Computed values

HSE06-D3(BJ)//r2SCAN+rVV10 run on amorphous Si3N4 with 4.3 NH2 and 4.3 NH per nm², etch step (*N)SiF3 + HF(g) → *NH + SiF4(g) (HF breaking the last Si-N back bond; once the site has reacted with 2 HF), at the Si that starts bonded to F at 1.57, F at 1.58, F at 1.59 and N at 1.68 Å, whose 1.68 Å bond breaks, 1.16 nm² cell (remark: not checked against measurements; its edge-sharing tetrahedra may be unusually reactive; one patch of a glass that a learned potential made; one site of one small amorphous model; the reference surface relaxed to a lower form; the surface is metastable, as it has a lower form) finished: E(separated products) − E(separated reactants) = -0.66 eV, adsorbed product complex energy with respect to the isolated reactants = -1.06 eV, E_des of the gaseous product = 0.40 eV
r2SCAN+rVV10//rev-vdW-DF2 run on HfSi(210) surface step from NH3* + I* to NH2* + HI* (reaction on the Si-terminated slab, bulk cell b < c < a) (remark: not checked against measurements) finished: reaction energy at infinite separation of the adsorbed species = 1.69 eV
optB88-vdW//rev-vdW-DF2 run on CH3CH2I* → CH2CH2I* + H* on Ir(111) precovered with 2.9 PF3/nm², 1.03 nm² cell (remark: not checked against measurements) finished: reaction energy at infinite separation of the adsorbed species = 0.22 eV
r2SCAN+rVV10 run on SiO2(101) (α-cristobalite, 4.9 single silanols/nm²), reaction O-AlEt2* + N2H4 → O-AlEt(NHNH2)* + C2H6 (co-reactant's ligand exchange; following O-H* + AlEt3 → O-AlEt2* + C2H6; the grafted Al is bonded to one O and one OH of the surface), 1.63 nm² cell (remark: not checked against measurements) finished: E(separated products) − E(separated reactants) = -0.60 eV, reaction energy at the best site found, after byproduct desorption and relative to the separated reactants = -1.61 eV, reaction energy ΔE from non-interacting reactants to adsorbed products, desorption not included = -0.94 eV, energy required to desorb the gaseous product = 0.34 eV
optB88-vdW//rev-vdW-DF2 run on the reaction Si(CH3)3(OCH(CH2N(CH3)2)(CH3))* → dmap* + Si(CH3)3* on Cu(111), dmap: 1-dimethylamino-2-propoxide (remark: not checked against measurements) finished: reaction energy at infinite separation of the adsorbed species = 0.46 eV
RPBE//rev-vdW-DF2 run on Hf(NH)F2* dissociation to HfNF2* + H* on the HfN(100) surface exposing both Hf and N (remark: this method puts whole depositions too far uphill) finished: reaction energy at infinite separation of the adsorbed species = 0.28 eV
rev-vdW-DF2 run on reaction Cu(dmap)* → Cu(CH3N(CH3)CH2C(CH3)O)* + H* on Al/Cu-terminated θ-CuAl2(101), dmap: 1-dimethylamino-2-propoxide (remark: this method puts whole depositions too far uphill) finished: reaction energy at infinite separation of the adsorbed species = 0.79 eV
optB88-vdW//rev-vdW-DF2 run on Rh(cyclohexa-1,3-diene)_ads + O_ads → Rh_ads + cyclo[CH(O)CHCH2CH2CHCH]_ads on the (100) facet of rhodium, chd: 1,3-cyclohexadiene (remark: this method puts whole depositions too far uphill) finished: reaction energy at infinite separation of the adsorbed species = 0.49 eV
r2SCAN+rVV10//rev-vdW-DF2 run on Cl transfer from adsorbed SiCl3CH3 to the Mo/Si-terminated tetragonal MoSi2(110) surface to give SiCl2CH3* and Cl* (remark: not checked against measurements) finished: reaction energy at infinite separation of the adsorbed species = -0.31 eV
PBE0-D3(BJ) on r2SCAN+rVV10 geometries run on amorphous BN with sp² bonding, reaction B-N + HCl → B-Cl + H-N of one molecule with one B-N bond, lowest found in a search over such bonds (remark: the same calculation in r2SCAN+rVV10 missed its lab check on reaction energies; the glass is a bond-switching model) finished: overall reaction energy from the free gas molecule and guest-free glass to the product (negative if downhill) = -2.64 eV
RPBE//rev-vdW-DF2 run on reaction MoCp(CO)2(NO)* + H* → Mo(CO)2(NO)* + CpH* on Mo(111) (remark: this method puts whole depositions too far uphill; an adsorbate's ring lies on the surface, and has nearly left its metal) finished: reaction energy at infinite separation of the adsorbed species = 0.42 eV
r2SCAN+rVV10//rev-vdW-DF2 run on surface reaction Al(CH3)3F(ads) + RuF4(ads) → Al(CH3)2F(ads) + Ru(CH3)F4(ads) on Al/Ru-terminated RuAl(110) (remark: this method puts whole depositions too far uphill; a bond is so stretched that an adsorbate may be little more than its pieces; the energy of spin polarization is rev-vdW-DF2's; the slab's lower magnetic state isn't used) finished: reaction energy at infinite separation of the adsorbed species = -0.68 eV
RPBE//r2SCAN+rVV10 run on Si(100)-(2×1), with one Cl on each dimer atom, etch step (*Si)GeCl3 + *Si-Cl → *Si-*Si + GeCl4(g), where the two that stay were already bonded before the step (GeCl4 leaving, with a neighbour's Cl; once the site has reacted with 2 Cl2; Ge in place of the reacting Si atom), 1.18 nm² cell (remark: not checked against measurements; includes the strain of a crowded layer; the atom is taken from another neighbour than the equation's) finished: reaction energy to the separated products, at the best site found = -2.71 eV
rev-vdW-DF2//r2SCAN+rVV10 run on 4H-SiC(000-1), with one H on each top C atom, etch step (*Si)CH3 + *Si-H → *Si-*Si + CH4(g) (CH4 leaving, with a neighbour's H; once the site has reacted with 2 H2), 0.98 nm² cell (remark: r2SCAN+rVV10 missed its lab check on desorption; may include the relief of strain in an etched pit; on the hexagonally stacked one of this polytype's two terraces; other bonds change too) finished: energy change on reaction to the separated products = -0.93 eV, E_des of the gaseous product = 0.15 eV
r2SCAN+rVV10//rev-vdW-DF2 run on reaction Zr(CH3O)* → Zr* + CH3O* on Al-terminated D023-ZrAl3(110) (remark: this method puts whole depositions too far uphill) finished: reaction energy at infinite separation of the adsorbed species = 0.41 eV
r2SCAN+rVV10//rev-vdW-DF2 run on reaction SiH4* + F* → SiH3* + HF* on Si-terminated IrSi(011) (axes b < a < c) precovered with 5.1 F per nm², 1.57 nm² cell (remark: not checked against measurements; an adsorbed state may be short-lived; it may split as it lands; the surface itself rearranges; the layer rearranges into a higher form than its reference, and a lower one may exist) finished: reaction energy at infinite separation of the adsorbed species = -1.54 eV
RPBE//rev-vdW-DF2 run on surface reaction Ni(PF3)4_ads → Ni(PF3)3_ads + PF3_ads on Ni2Al3(10-11), Al termination (remark: this method puts whole depositions too far uphill; an adsorbate has partly split) finished: reaction energy at infinite separation of the adsorbed species = -1.64 eV
RPBE//rev-vdW-DF2 run on surface reaction H2O* → OH* + H* over Ru(0001) at a Me-amd coverage of 3.1 per nm², 1.59 nm² cell, Me-amd: N,N'-dimethylacetamidinate (remark: not checked against measurements) finished: reaction energy at infinite separation of the adsorbed species = -0.17 eV
r2SCAN+rVV10 run on unpassivated TiN(100) surface, reaction CoCp(CO)2 → Co(C5H5)(CO)* + CO* (dissociative adsorption), 1.16 nm² cell (remark: not checked against measurements) finished: E_rxn (product vs. separated reactants) = -1.07 eV
optB88-vdW//rev-vdW-DF2 run on loss of one H atom from adsorbed CH2CNH to the surface, forming CH2CN* and H*, on Al-terminated NiAl(100) (remark: not checked against measurements) finished: reaction energy at infinite separation of the adsorbed species = -0.31 eV
r2SCAN+rVV10 run on diamond(111) with a full monolayer of H on the top C atoms, one each, etch step (*C)3CH + OH(g) → (*C)3C• + H2O(g) (OH• taking H), 0.88 nm² cell (remark: not checked against measurements) finished: E_rxn, isolated reactants to isolated products = -0.88 eV, final-state energy before desorption, relative to the separated reactants = -1.21 eV, energy change on desorption of the gaseous product = 0.34 eV
RPBE//r2SCAN+rVV10 run on GaF3(01-12) with a single extra GaF3 formula unit, ligand transfer F* + Hhfac → hfac* + HF, which hands hfac to the added Ga atom (originally bonded to 6 F), 2.01 nm² cell (remark: not checked against measurements; a surface atom is also pulled from its site) finished: ΔE from the most strongly bound state found to the isolated products = 0.66 eV
r2SCAN on r2SCAN+rVV10 geometries run on phosphosilicate glass with one P to eight Si (modelled as Si32P4O74), reaction P-O + HBr → P-Br + H-O of one molecule with one P-O bond, at one 1.56 Å bond picked as typical, with the attacked P bonded to 4 O, and the leaving O to 1 P and 1 Si at an angle of 127° to the bond (remark: the same calculation in r2SCAN+rVV10 missed its lab check on reaction energies; the glass is a bond-switching model) finished: overall reaction energy from the free gas molecule and guest-free glass to the product (negative if downhill) = 0.95 eV
RPBE//r2SCAN+rVV10 run on Cl/Si0.5Ge0.5(100)-(2×1) at a coverage of one Cl on each dimer atom, etch step (*Si)GeCl3 → *SiCl + GeCl2(g) (GeCl2 leaving; once the site has reacted with 2 HCl), at the Ge that starts bonded to Cl at 2.15, Cl at 2.15, Cl at 2.15 and Si at 2.43 Å, whose 2.15 Å bond breaks, whose 2.43 Å bond breaks, 1.22 nm² cell (remark: r2SCAN+rVV10 missed its lab check on desorption; includes the strain of a crowded layer; may include the relief of strain in an etched pit; one random arrangement of the alloy) finished: energy change on reaction to the separated products = -1.36 eV, E_des of the gaseous product = -0.28 eV